First-principles data

## Ta4N5 (space group I4/m), dilute Ge solute
r2SCAN meta-GGA results
remark: it replaces Ta; with a chemical potential of -1.7 eV for the replaced atom
heat of solution from its element: 3.10 eV

## BaAg2Sn2 (space group I4/mmm), dilute Mn solute
r2SCAN meta-GGA results
remark: it replaces Ag; with a chemical potential of -0.04 eV for the replaced atom
heat of solution from its element: 0.12 eV

## D8m W5Si3, dilute As solute
r2SCAN meta-GGA results
remark: it replaces Si; with a chemical potential of -0.47 eV for the replaced atom
heat of solution from its element: 1.08 eV

## Sc5Ge4 (space group Pnma), dilute boron substitutional on germanium (B_Ge)
r2SCAN meta-GGA results
remark: with a chemical potential of -0.87 eV for the replaced atom
heat of solution from its element: 0.98 eV

## H-phase Ti2AlN, dilute Mg solute
r2SCAN meta-GGA results
remark: it replaces Al; with a chemical potential of -0.78 eV for the replaced atom
heat of solution from its element: 0.42 eV

## Cu3AsS4 (space group P-43m), dilute Al solute
r2SCAN meta-GGA results
remark: it replaces As; with a chemical potential of -0.7 eV for the replaced atom
heat of solution from its element: -3.67 eV

## CaAu3Ga (space group Pa-3), dilute Cu solute
r2SCAN meta-GGA results
remark: it replaces Ga; with a chemical potential of -0.59 eV for the replaced atom
heat of solution from its element: 0.15 eV

## η2-CuAl (space group C2/m), dilute W solute
r2SCAN meta-GGA results
remark: it replaces Cu; with a chemical potential of -0.32 eV for the replaced atom
heat of solution from its element: 1.40 eV

## WGe2 (space group I4/mmm), dilute Sb solute
r2SCAN meta-GGA results
remark: it replaces Ge; with a chemical potential of 0.0 eV for the replaced atom
heat of solution from its element: 1.23 eV

## Co4Pt5 (space group I4/mmm), dilute Al solute
r2SCAN meta-GGA results
remark: it replaces Co; with a chemical potential of -0.1 eV for the replaced atom
heat of solution from its element: -2.02 eV

## GdRu2SiC (space group Cmcm), dilute Cu solute
r2SCAN meta-GGA results
remark: it replaces Ru; with a chemical potential of -0.44 eV for the replaced atom
heat of solution from its element: 0.38 eV

## tetragonal Fe2B (space group I4/mcm), dilute Cr solute
r2SCAN meta-GGA results
remark: it replaces Fe; with a chemical potential of -0.19 eV for the replaced atom
heat of solution from its element: 0.36 eV